Simulation summary

YCo₂Si₂ in I4/mmm, no. 139, Fuchs–Sondheimer p = 0, no grain-boundary scattering, averaged over orientations / PBEsol + a Boltzmann size-effect model (remark: not checked against measurements; its bulk resistivity comes from a calculation that missed its lab check) / square-wire resistivity at 295 K and 5 nm linewidth: 43.8 μΩ cm / square-wire resistivity at 295 K and 10 nm linewidth: 29.2 μΩ cm / square-wire resistivity at 295 K and 20 nm linewidth: 21.7 μΩ cm / square-wire resistivity at 295 K and 50 nm linewidth: 17.3 μΩ cm
the reaction CH3C(O)CHC(CH2)O* → CH2C(O)CHC(CH2)O* + H* on Pt(111) / RPBE//rev-vdW-DF2 / activation energy from the adsorbed reactant: 1.20 eV
gas-phase reaction SiF3I → SiF3 + I / PBE0-D3(BJ) / d(Si-I) to the leaving ligand in the reactant: 2.384 angstrom / overall Wiberg-Mayer bond order between the leaving ligand and the rest of the complex: 1.05 / relaxed force constant of the breaking bond: 224 N/m / net Bader charge on the leaving group in the reactant: -0.58 e / bond snapping energy (electronic, unrelaxed fragments): 355 kJ mol⁻¹
polar orthorhombic (Pca21) Hf0.5Zr0.5O2 with Sc on 6.25% of the cation sites and compensating vacancies on 1.56% of the O sites, clamped to the polar phase's (001) plane at -2% biaxial strain, in its own lowest orientation, one quasi-random Hf15Zr15Sc2O63 cell / r2SCAN+rVV10 / effective coordination number of scandium: 6.2 / mean bond length of scandium atoms: 2.134 angstrom / effective coordination number of hafnium: 6.7 / mean bond length of hafnium atoms: 2.127 angstrom / effective coordination number of zirconium: 6.6 / mean bond length of zirconium atoms: 2.139 angstrom
InAl7N8 in Cm, interstitial H, an ordered alloy, with the pure elements as reservoirs / r2SCAN with HSE06 band edges (remark: a lower state may be missing; not checked against measurements) / ΔH_f (E_F = E_VBM + E_g/2): 0.64 eV / ground-state defect charge for E_F − E_V = E_g/2: 1 e
ion-pair production in the gas phase (e + GaClBr → GaCl⁺ + Br⁻ + e) / CCSD(T)//ωB97X-D3(BJ) (remark: not checked against measurements) / thermochemical threshold E_th(0 K): 8.09 eV
clean α-Al₂O₃(0001) surface, ordered monolayer of the carboxylic acid C12H24O2 (R-COOH → RCOO* + H*, R = undecyl, H* on a surface anion), molecules packed at 2.56 per nm², 1 to a cell / BEEF-vdW on rev-vdW-DF2 geometries (remark: not checked against measurements) / grafting energy per molecule from the vapour onto the ungrafted surface (favourable when negative): -2.67 eV
Si-for-Ti substitution in amorphous Ti₄₇N₃₃O₂₀, average over sites / RPBE on r2SCAN geometries (remark: not checked against measurements; a learned potential made the glass; sites were chosen for an easy hop of the host's atom) / energy barrier for hopping into an adjacent Ti vacancy: 0.74 eV
aqueous cleavage of the Ti-N bond of Ti(NH2)3-NHTi(NH2)3 (a cluster model of a nitrogen-rich nitride of Ti) by H2O2 (keeping its O-O bond), 1 M etchant, 3 more waters treated explicitly, bond from the metal to the incoming group forms first / r2SCAN-D4/SMD//B3LYP-D4 (remark: this method missed its lab check; in ωB97M-V/SMD it lies below a neighboring minimum, so is no barrier from that side; includes the metal's uptake of water; the metal may hold too few waters; forms with a further bridge, which can be much lower, were left out) / free energy of TS1 (Ti–O formation with H transfer) relative to the isolated reactants at 25 °C: -368.3 kJ mol⁻¹
diamond-cubic germanium, hydrogen–vacancy defect pair (Hᵢ–Va_Ge), net magnetization 0 μB (q = -1), 1 μB (q = -2) / HSE06 (remark: the spin is unsure) / transition level ε(1−/2−) measured from the VBM: 0.40 eV / transition level ε(1−/2−) measured down from the CBM: 0.39 eV
CaNiN in P42/mmc / LAK (remark: not checked against measurements) / G/A (ballistic) across (001): 0.0641 ×10¹⁵ S/m² / G/A (ballistic) across (100): 0.606 ×10¹⁵ S/m² / G/A (ballistic) across (110): 0.740 ×10¹⁵ S/m² / G/A (ballistic) across (101): 0.543 ×10¹⁵ S/m² / G/A (ballistic) across (111): 0.698 ×10¹⁵ S/m² / mean ballistic G/A, averaged over all planes: 0.539 ×10¹⁵ S/m²
Hf₀.₅Zr₀.₅O₂ with the monoclinic P21/c structure, Al acceptors on 6.25% of the cation sublattice, O-site vacancies (1.56%) providing charge compensation, stress-free, Hf₁₅Zr₁₅Al₂O₆₃ SQS supercell, one configuration / PBEsol (remark: not checked against measurements) / shortest lattice parameter of the pseudocubic cell: 5.109 angstrom / second-longest pseudocubic lattice parameter: 5.154 angstrom / longest pseudocubic lattice constant: 5.282 angstrom